Calculated properties

Ca2Pt7ZnP3 (I-4m2)
functional: DFT-r2SCAN
a: 4.019 Å
lattice constant c: 26.81 Å

Sr2Bi2O7 (Imma), As-for-Bi substitution (site 1 of 2), 1 out of 8
functional: DFT-HSE06
a: 7.695 Å
unit cell dimension b: 10.66 Å
lattice constant c: 7.816 Å
average bond length at the dopant site (6 nearest neighbors): 1.871 Å
change in cell volume per atom: -2.803 %

Ni3AuC (Pm-3m), N-for-C substitution, 1 out of 7
functional: DFT-r2SCAN
a: 3.809 Å
average bond length at the dopant site (6 nearest neighbors): 1.918 Å
change in cell volume per atom: -0.077 %

Ta3TiV2C6 (P3m1), B substituting for C (site 2 of 6), 1 in 24
functional: DFT-r2SCAN
a: 3.086 Å
lattice constant c: 14.99 Å
average bond length at the dopant site (6 nearest neighbors): 2.218 Å
change in cell volume per atom: 0.470 %

GaAl3As3Sb (Amm2)
functional: DFT-HSE06
a: 4.109 Å
unit cell dimension b: 8.218 Å
lattice constant c: 11.61 Å

Mg12In3Bi (P4/mmm), Pb-for-Mg substitution (site 1 of 5), 1 out of 24
functional: DFT-r2SCAN
a: 4.523 Å
lattice constant c: 17.92 Å
average bond length at the dopant site (12 nearest neighbors): 3.189 Å
change in cell volume per atom: 1.368 %

In3AlAs2Sb2 (Amm2), Hg-for-In substitution (site 2 of 2), 1 out of 12
functional: DFT-r2SCAN
a: 4.343 Å
unit cell dimension b: 8.840 Å
lattice constant c: 12.56 Å
average bond length at the dopant site (4 nearest neighbors): 2.726 Å
change in cell volume per atom: -0.288 %

Mg3Pt12Bi (P4/mmm), Ni substituting for Pt (site 3 of 5), 1 in 24
functional: DFT-r2SCAN
a: 3.967 Å
lattice constant c: 15.90 Å
average bond length at the dopant site (12 nearest neighbors): 2.741 Å
change in cell volume per atom: -0.685 %

SiO2 (Ibam), Cd-for-Si substitution (site 2 of 2), Cd doping level: 8.33%
functional: DFT-r2SCAN
a: 5.018 Å
unit cell dimension b: 10.71 Å
lattice constant c: 9.092 Å
average bond length at the dopant site (4 nearest neighbors): 2.094 Å
change in cell volume per atom: 5.048 %

Ta3W3C2N4 (P3m1), vanadium-for-W substitution (site 2 of 3), V doping level: 8.33%
functional: DFT-r2SCAN
a: 2.917 Å
lattice constant c: 17.12 Å
average bond length at the dopant site (6 nearest neighbors): 2.170 Å
change in cell volume per atom: -0.486 %

Ta3TiVC5 (I4mm)
functional: DFT-r2SCAN
a: 3.107 Å
lattice constant c: 21.90 Å
mass density: 11.02 g/cm^3
mean nearest-neighbor separation: 2.156 Å
shortest interatomic distance: 2.120 Å

lithium-intercalated graphite (LiC6)
functional: DFT-r2SCAN
a: 4.309 Å
lattice constant c: 3.661 Å
mass density: 2.228 g/cm^3
mean nearest-neighbor separation: 1.562 Å
shortest interatomic distance: 1.434 Å
experiment: a = 4.305, c = 3.706 Å (first-stage graphite intercalation compound)

Cd3HgS2Se2 (R3m), Ga-for-Hg substitution, 1 out of 4
functional: DFT-r2SCAN
a: 4.258 Å
lattice constant c: 41.40 Å
average bond length at the dopant site (4 nearest neighbors): 2.348 Å
change in cell volume per atom: -0.560 %

TiCu9In2 (R-3m), Pb substituting for In, 1 in 8
functional: DFT-r2SCAN
a: 4.876 Å
lattice constant c: 24.24 Å
average bond length at the dopant site (16 nearest neighbors): 3.021 Å
change in cell volume per atom: 0.770 %

InNbO4 (P2/c), Ru-for-In substitution, 1 out of 4
functional: DFT-HSE06
a: 4.784 Å
unit cell dimension b: 5.741 Å
lattice constant c: 5.137 Å
average bond length at the dopant site (6 nearest neighbors): 2.065 Å
change in cell volume per atom: -2.120 %

CaPtGeSi2 (I4mm)
functional: DFT-r2SCAN
a: 4.279 Å
lattice constant c: 10.02 Å